Simulation summary

1. solid Cu(C5H2F7N2)2 (C5H2F7N2 has SMILES N=C(C(F)=C([NH-])C(F)(F)F)C(F)(F)F), molecular crystal, space group P21/c, 2 formula units per primitive cell: rev-vdW-DF2 (remark: this method missed its lab check on differences between like compounds; melting and decomposition are ignored; this method overstates metal-organics' vapor pressures, on average over tenfold; this functional's sublimation energies depend on the pseudopotentials) log10 vapour pressure (Pa) at 25 °C -2.2, log10 vapour pressure (Pa) at 50 °C -0.6, log10 vapour pressure (Pa) at 100 °C 2.0, log10 vapour pressure (Pa) at 150 °C 3.9, temperature at which the vapour pressure of the solid reaches 1 Torr 377 K
2. MgCp2 adsorbed on hydroxylated monoclinic HfO2(-111), with 2.3 terminal OH and 2.3 bridging OH per nm², adsorbed as the whole molecule, 0.76 per square nanometre: ωB97M-V//r2SCAN+rVV10 (remark: not checked against measurements; partly dissociated, with a bond stretched by over 18%) adsorption energy, negative when adsorption is favourable -1.83 eV
3. an isolated pair of neutral Li and Bi atoms, lowest electronic state found, relative to the separate atoms: scalar-relativistic ωB97M-V (remark: not checked against measurements) energy relative to the separated atoms at R = 0.125 Å 10162.7 eV, energy relative to the separated atoms at R = 0.15 Å 7208.9 eV, energy relative to the separated atoms at R = 0.2 Å 4023.6 eV, energy relative to the separated atoms at R = 0.25 Å 2505.2 eV, energy relative to the separated atoms at R = 0.3 Å 1666.5 eV, energy relative to the separated atoms at R = 0.35 Å 1148.4 eV
4. Be4B (tetraberyllium boride) [P4/nmm, no. 129], structure optimized with r2SCAN: HSE06 + Boltzmann transport with a constant mean free path (remark: the same calculation in r2SCAN missed its lab check; so anisotropic that a polycrystal's value can lie far from the mean) apparent carrier conc. n_Hall at 295 K (from magnitude of avg. R_H) 9.20 ×10²² cm⁻³, Hall mobility at 295 K divided by the mean free path in nm 0.477 cm2/V·s
5. tetragonal (P42/nmc) ZrO2 with Gd on 12.5% of the cation sites and compensating vacancies on 3.12% of the O sites, clamped to the polar phase's (111) plane at +2% biaxial strain, in its own lowest orientation, one quasi-random Zr28Gd4O62 cell: GGA-PBEsol (remark: not checked against measurements; the tetragonal cell is distorted, and is tetragonal only on average) mean optical dielectric constant 5.36
6. Mo in hcp Ru at the symmetric tilt grain boundary with boundary plane (20-21) and rotation axis [1-210], A = 0.72 nm² per solute: RPBE (remark: the same calculation in r2SCAN missed its lab check) E_seg at the most favorable segregation site, relative to a substitutional site in bulk Ru (negative if bound) -0.19 eV
7. amorphous indium gallium zinc oxide with an atomic ratio of In:Ga:Zn = 5:1:3, 96 O atoms, defect-free, melt-quenched sample 4: HSE06 on r2SCAN geometries (remark: such values missed their lab check; a learned potential made the glass) avg. ¹⁷O QCC magnitude (C_Q, all sites) 3.24 MHz, magnitude of the ¹⁷O quadrupole coupling constant C_Q averaged over the 28 atoms with 3 metal nearest neighbors 5.09 MHz, magnitude of the ¹⁷O quadrupole coupling constant C_Q averaged over the 68 atoms with 4 metal nearest neighbors 2.48 MHz
8. ZnInGaO4 (indium gallium zinc oxide) [R3m, no. 160], W_Zn, ordered structure, +4 charge state: GGA-PBEsol (remark: its small supercell probably lowers the symmetry) W-O bond length (3 nearest O atoms) 1.81 Å, force constant k of the W–O stretch (3 nearest O atoms) 30.3 eV/Å², distance between W and its 4th closest O neighbour 1.83 Å, spring constant along the line from tungsten to the 4th closest oxygen atom 25.6 eV/Å², distance between W and its 5th closest O neighbour 2.28 Å, spring constant along the line from tungsten to the 5th closest oxygen atom -0.2 eV/Å²
9. gas-phase negative ion formation via e⁻ + CuHCl → CuH⁻ + Cl: PBE0-D3(BJ)//ωB97X-D3(BJ) (remark: not checked against measurements) thermodynamic threshold energy at 0 K 2.08 eV
10. amorphous In-Ga-Zn oxide (In:Ga:Zn = 1:1:2), Zn atom (bonded to 4 O at 1.94 to 2.03 Å), defect-free, quenched sample 2: HSE06 on r2SCAN geometries (remark: such values missed their lab check; a learned potential made the glass) ⁶⁷Zn quadrupolar coupling constant C_Q 23.1 MHz
11. SiO2(101) (α-cristobalite, single SiOH: 4.9 nm⁻²), O atom (in C7H9O2Si; bonded to C and Si; accepting an H bond from O) of the adsorbed product of the step O-SiPh(OMe)2* + H2O → O-SiPh(OH)(OMe)* + MeOH (earlier: SiPh(OMe)3 binds at O-H and loses OMe as MeOH), areal coverage of 0.61 per square nanometer: HSE06 ΔSCF on r2SCAN+rVV10 geometries (remark: its lab check passed, but had no case like this; the product may have lower forms) O 1s XPS binding energy referred to the vacuum level of the surface before adsorption and calibrated to a single measured peak 537.98 eV, ΔE_B(O 1s) relative to the substrate line 0.03 eV
12. zinc-blende Si0.5Ge0.5, F_i–V_Ge complex, an ordered alloy, charge -1, spin 1, about Cs symmetry, nucleus: Si with 1 F at 1.63 Å and 3 Si at 2.34 Å, part of the defect, 4.12 Å from the atom with the most spin: HSE (remark: the isotropic part lacks core polarization) smallest-magnitude principal value of the ²⁹Si hyperfine tensor 0.02 MHz, ²⁹Si hyperfine parameter A_2 (principal values ordered by magnitude) -0.65 MHz, silicon-29 hyperfine interaction along the principal axis of strongest coupling -0.67 MHz
13. surface reaction CH3CH(CH3)NCHCNCH(CH3)CH3_ads → CH3CH(CH3)NCCHNC(CH3)CH3_ads + H_ads on CoSi(100), Co/Si termination: rev-vdW-DF2 r(C···H) of the scissile bond in the transition structure 1.72 Å, imaginary frequency of the transition state (magnitude, rigid slab) 525 1/cm, Q_ads^TS (Bader, net) -1.55 e, change in forward activation energy on including zero-point energy -0.14 eV
14. CH3 adsorbed on Mo/N-terminated β-Mo2N(001): rev-vdW-DF2 minimum adsorbate–surface C–Mo distance 2.26 Å, minimum adsorbate–surface H–Mo distance 2.13 Å, largest C-H bond length inside the adsorbate 1.14 Å
15. otherwise H-covered Si(001)-2×1, reaction CH2CH(CH3)2* → H* + CH2C(CH3)2(g) (β-hydride elimination; the group's β H atom goes to the Si atom that bore the alkyl) at the two atoms of one dimer (Si-CH2CH(CH3)2 and Si-H), 2.36 nm² cell: transition-state theory on RPBE//r2SCAN+rVV10 (remark: not checked against measurements) log10 of the first-order rate constant for barrier crossing in 1/s at 400 °C -7.5, log10 of the first-order rate constant for barrier crossing in 1/s at 600 °C -2.7, log10 of the first-order rate constant for barrier crossing in 1/s at 800 °C 0.4, log10 of the first-order rate constant for barrier crossing in 1/s at 1000 °C 2.4
16. amorphous indium gallium zinc oxide with an atomic ratio of In:Ga:Zn = 2:1:1, O atom (bonded to 3 In and 1 Zn; to 2 In and 1 Zn without the defect; 2.45 Å from the defect) at an O vacancy (charge +2; the missing O was bonded to 3 In and 1 Zn; nearest metals In at 2.4 Å, Zn at 2.5 Å, In at 2.6 Å, In at 2.6 Å and In at 3.4 Å): r²SCAN (remark: such values missed their lab check; a learned potential made the glass) NQCC C_Q for ¹⁷O 2.00 MHz, EFG asymmetry parameter η 0.63
17. gaseous SnHF2, name: difluorohydridotin: binary-encounter-Bethe (BEB) theory on Hartree-Fock orbitals with an ωB97M-V threshold (remark: not checked against measurements) 70 eV total electron ionisation (EI) cross-section 5.31 Å², 100 eV total electron ionisation (EI) cross-section 5.43 Å², 200 eV total electron ionisation (EI) cross-section 4.67 Å², 500 eV total electron ionisation (EI) cross-section 2.94 Å², 1000 eV total electron ionisation (EI) cross-section 1.84 Å²
18. amorphous In-Zn oxide (In:Zn = 1:3), O atom (bonded to 4 Zn; 3.14 Å from the defect) at interstitial H (charge -1; as a hydroxyl; nearest metals Zn at 2.3 Å, Zn at 2.4 Å, Zn at 2.5 Å, Zn at 2.7 Å and Zn at 2.9 Å): r²SCAN (remark: not checked against measurements; a learned potential made the glass; it may ionize in a larger cell; metals trap two of the electrons, and in HSE06 such forms are almost never as stable as charge +1; includes a lasting rearrangement of the glass; without the cell's charged background, about 0.2 eV higher per unit of positive charge; with the core hole its sign may differ) O 1s BE shift (initial state only) vs. mean O BE of the defect-free film -0.26 eV, initial-state oxygen 1s core-electron binding energy minus that of the same atom without the defect -0.08 eV
19. two-atom system of uncharged He and Se in free space, lowest electronic state obtained, classical binary collision, repulsive part of the potential only, energy in the centre-of-mass frame: scalar-relativistic CCSD(T) (remark: not checked against measurements) transport cross-section σ_tr at E = 100 eV 1.37 Å², transport cross-section σ_tr at E = 300 eV 0.677 Å², transport cross-section σ_tr at E = 1000 eV 0.253 Å², transport cross-section σ_tr at E = 3000 eV 0.0912 Å²
20. reaction of HF with Si(OH)2F–OSiH3 (model compound for SiO2) that cleaves the Si–O linkage in aqueous solution, no further explicit waters, etchant at 1 mol/L, associative path: ωB97M-V/C-PCM//B3LYP-D4 (remark: this method missed its lab check; the change with temperature is unreliable) log10 of the pseudo-first-order Eyring rate constant per bond in s⁻¹ at 80 °C and 1 mol/L etchant -2.6
21. the reaction Al(CH3CH(CH2)CH3)2Br* → Al(CH3CH(CH2)CH3)2* + Br* on Al-terminated γ-TiAl(110): RPBE//rev-vdW-DF2 (remark: this method puts whole depositions too far uphill) reaction energy relative to isolated adsorbed species, without coadsorbate interactions -0.01 eV
22. diamond (carbon), Ti hopping between interstitial positions, path: the lowest for long-range travel, charge 0: GGA-PBEsol (remark: the same calculation in r2SCAN missed its lab check) pressure derivative of the migration barrier, dE_m/dP 0.0 Å^3, strain derivative of the migration barrier for biaxial strain in the (001) plane (tensile positive) -1 meV/%, minimum strain derivative of the migration barrier over orientations, uniaxial stress along [110] (tensile strain positive) -252 meV/%, (∂E_m/∂ε)_max over orientations, uniaxial stress along [110], tension positive 251 meV/%
23. aqueous-phase reaction SiH(GeH3)(SiH3)-SiH3 + H2O (Si–Si cleavage, SiGe cluster model), +3 explicit H2O, pure H2O, direct, no adduct: LC-ωPBE-D3(BJ)/SMD//B3LYP-D4 (remark: this method missed its lab check) free energy of the pre-reaction complex with respect to the isolated reactants at 25 °C 20.5 kJ/mol, free energy of activation (ΔG‡) measured from the separate reactants for Si-Si bond rupture accompanied by Si-O bond formation and 4 hydrogen transfers at 25 °C 152.6 kJ/mol, G_rel of the product complex (25 °C, reference: infinitely separated reactants) -24.1 kJ/mol
24. TiSi (titanium monosilicide) [Pnma, no. 62], O hopping between interstitial positions, [001] direction, where diffusivity is lowest: r2SCAN+rVV10 + harmonic transition-state theory on rescaled r2SCAN geometries and vibrations (remark: not checked against measurements; most of the impurity would be trapped at vacancies, so a measured diffusivity would be lower) log10 diffusivity (m²/s, T = 100 °C) -24.3, log10 diffusivity (m²/s, T = 400 °C) -16.3, log10 diffusivity (m²/s, T = 800 °C) -12.6, diffusion E_a (local Arrhenius slope, 400 °C) 1.32 eV, log10 of the diffusion pre-exponential factor D_0 (m²/s) at 400 °C -6.4
25. HF-induced Si–C bond scission in SiF3–CH3 (low-k OSG cluster model) in water, associative pathway, 2 additional explicit waters, etchant concentration 1 mol/L: ωB97M-V/SMD//B3LYP-D4 (remark: this method missed its lab check) maximum Gibbs energy rise from the reactants or any minimum to a later transition state at 25 °C 142.6 kJ/mol, log10 of the pseudo-first-order Eyring rate constant per bond in s⁻¹ at 25 °C and 1 mol/L etchant -12.2, dilute-limit log k at 25 °C (k = second-order Eyring rate constant per bond in M⁻¹ s⁻¹) -12.2
26. gaseous Ga(Me-amd), Me-amd: N,N'-dimethylacetamidinato: ωB97M-V//PBE0-D3(BJ) multiplicity (2S + 1) of the ground state 1
27. gaseous ZnH(OtBu)⁺, doublet, cation of: (tert-butoxo)hydridozinc: ωB97X-D3(BJ) Hirshfeld charge on Zn 0.63 e, Hirshfeld charge of the monatomic H ligand on the Zn center -0.07 e, net Hirshfeld charge on the OtBu ligand 0.44 e, integrated spin density on the Zn atom (Hirshfeld partitioning) 0.03, net Hirshfeld spin population at the lone H ligand of the central Zn 0.00, Hirshfeld ρ_spin(OtBu) 0.98
28. bixbyite indium(III) oxide, Sb_In, In site with S6 symmetry, charge state +2, free-carrier scattering neglected, defect concentration 1 × 10²⁰ cm⁻³: HSE06 (partly with r2SCAN force constants) + T-matrix and Boltzmann transport (remark: the same calculation in r2SCAN missed its lab check on dopants that give free carriers; the defect's scattering is probably a little low) mean defect-induced phonon scattering rate at 0.5 THz 0.0061 ns⁻¹, mean defect-induced phonon scattering rate at 1 THz 0.099 ns⁻¹, mean defect-induced phonon scattering rate at 1.5 THz 0.53 ns⁻¹, mean defect-induced phonon scattering rate at 2 THz 1.9 ns⁻¹, mean defect-induced phonon scattering rate at 3 THz 19 ns⁻¹, mean defect-induced phonon scattering rate at 4 THz 52 ns⁻¹
29. β-silicon nitride [P63/m, no. 176], Au_Si, charge -2, spin 1/2, about C1 symmetry, nucleus: Si with 4 N at 1.66 to 1.75 Å, 3.17 Å from the atom with the most spin: PBEsol on HSE06 geometries (remark: the isotropic part lacks core polarization) A_iso(²⁹Si) 9.42 MHz, anisotropic ²⁹Si hyperfine constant b (A∥ = a + 2b) -1.22 MHz
30. Ge(001)-(2×1) with all other surface sites capped by Cl, reaction Si2H6(g) → Si2H5* + H* (dissociative adsorption) at the two atoms of one dimer (bare Ge and bare Ge), A = 2.56 nm² per surface cell: HSE06-D3(BJ)//r2SCAN+rVV10 (remark: r2SCAN+rVV10 missed its lab check on barriers) activation energy from the adsorbed state 0.81 eV, transition state energy with respect to the isolated reactants -0.29 eV, backward reaction barrier 1.65 eV, energetic span of the reaction path (largest rise from any state to a later one) 0.81 eV
31. Al(C2H5)Cl adsorbate on Al3Ta(110), Al-terminated: rev-vdW-DF2 Bader charge on the adsorbate (net) -0.32 e, work function change upon adsorption at one adsorbate per 1.4 nm² 0.05 eV, highest adsorbate normal-mode frequency (harmonic approximation) 2979 1/cm
32. VSi2 (vanadium disilicide) [P6222, no. 180], V lattice sites left vacant at random, 17% of V sites, equivalent to 5.8 per 100 total lattice sites: GGA-PBEsol minimum V–V nearest-neighbor distance 3.02 Å, d_min(V–Si) 2.39 Å, minimum Si–Si nearest-neighbor distance 2.38 Å